Calculated properties

Within revPBE, RuIr (P4/mmm) (+0.75% shear strain between [001] and [110]) is found to have a calculated VBM–CBM gap of 0.00 eV. Mn2OS (P-6m2) (at 10 GPa) was studied in AM05, where its volume per atom equals 10.0 Å3/atom. RuIr3Ni2Si3 (P3m1) (-1% uniaxial strain along [0001]) was studied in PET-OMAD-S (machine-learned potential), where its volume per atom equals 14.0 Å3/atom. Within DFT (PBE), Cu3Al (Pmmn) (-0.5% biaxial strain in the (010) plane) is found to have a density of electronic states g(E) within roughly 0.2 eV on either side of the Fermi level of 0.333 states/eV per atom, an energy difference ΔE with respect to the unstrained lattice of 0.547 meV/atom and a mean in-plane stress σ∥ (positive = tensile) of -1.020 GPa. Within WC, Al2YLaO6 (R32) is found to have an electron effective mass of 1.28 m_e. SnRuBa2O6 (P4/mmm) was studied in LAK, where its volume per atom equals 14.0 Å3/atom. Within DFT (PBE), MnAuSb (F-43m) (remark: not the ground state; without LO-TO splitting) is found to have a maximum zone-center phonon frequency (no LO-TO splitting) of 136 1/cm. Pb3Si2C3 (Pm) was studied in DFT (PBEsol), where its volume per atom equals 20.9 Å3/atom. As measured, Cd0.4Zn0.6O (alloy, wurtzite, P63mc) has an optical gap of 2.95 eV (direct, electrodeposited polycrystalline film, optical transmission). Within LAK, Zn3Cd2O5 (R3m) (on the lattice of Mg2Zn3O5) is found to have a calculated VBM–CBM gap of 0.51 eV. Rb2IrF6 (P-3m1) was studied in vdW-DF-C09, where its magnetic moment equals 0.11 μB/atom. SnTiSr2O6 (I4/m) (-0.75% uniaxial strain along [001]) was studied in DFT (PBEsol), where its electron effective mass equals 0.64 m_e. In8Te3Se3S2 (Pm) was studied in PBE+D3(BJ) (remark: doubtful: the gap is so narrow that the bands may be inverted), where its hole effective mass mh* harmonically averaged over directions equals 0.109 m_e. Within WC, PbSnBa6O2 (Fm-3m) is found to have a calculated VBM–CBM gap of 0.00 eV. Within PET-OMat-S (machine-learned potential), VNaP2S7 (C2) is found to have a lowest optical phonon frequency at Γ (imaginary shown as negative) of 45.58 1/cm. Within HSE06@PBE, Ba2ZnMoO6 (Fm-3m) is found to have a calculated VBM–CBM gap of 4.14 eV. Within optB88-vdW, SnGeS2Se2 (P3m1) is found to have a ΔHf of -0.26 eV/atom. Within rSCAN, a two-dimensional (2D) nanosheet of In2TeSe (+1% biaxial strain in its plane) is found to have a calculated lowest direct bandgap of 1.448 eV. Within EAM (force field), Al3CuNi (P3m1) is found to have a volume per atom of 15.9 Å3/atom. Within SevenNet-l3i5 (machine-learned potential), Sn2Ni9Sb (I4/mmm) (-1.5% uniaxial strain along [100]) is found to have a volume per atom of 12.9 Å3/atom. Zr2Hf2C3N (R3m) was studied in DFT (PBEsol), where its density of electronic states g(E) within roughly 0.2 eV on either side of the Fermi level equals 0.160 states/eV per atom. Within MACE-MPA-0 (machine-learned potential), AlScYN3 (P3m1) (+1.5% biaxial strain in the (0001) plane) is found to have a lowest optical phonon frequency at Γ (imaginary shown as negative) of 127.4 1/cm. Within DFT (PBE), Pt2NCl (P4_2) (+1% biaxial strain in the (001) plane) is found to have a density of electronic states g(E) within roughly 0.4 eV on either side of the Fermi level of 0.618 states/eV per atom, an energy difference ΔE with respect to the unstrained lattice of 1.253 meV/atom and a mean in-plane stress σ∥ (positive = tensile) of 1.115 GPa. Within DFT (PBE), GaIn2AsSb2 (P3m1) (+1% uniaxial strain along [1-100]) is found to have a lowest optical phonon frequency at Γ (imaginary shown as negative) of 33.66 1/cm. hcp K (P63/mmc) was studied in PBE+D3(BJ) (remark: doubtful: it includes the strain energy of another functional's geometry), where its energy relative to bcc equals -4.49 meV/atom.